{"compound": "Na3Co2Fe2O8", "space_group": "P2/m", "method": "r2SCAN+U", "density [g/cm³]": 4.49}